DFT results

Task: estimate the PBEsol on HSE06 geometries result for iron on the titanium site in rutile (TiO2) (charge -1, spin 5/2, about D2h symmetry, nucleus: O with 2 Ti at 1.90 to 1.92 Å and 1 Fe at 2.00 Å, 2.0 Å from the atom with the most spin, mean of 4 alike).
Answer: ¹⁷O Fermi contact term -9.67 MHz, anisotropic part b of the ¹⁷O hyperfine interaction (A∥ = a_iso + 2b) -1.75 MHz, ¹⁷O CQ 1.26 MHz and net spin within the atom's Voronoi cell 0.131 electrons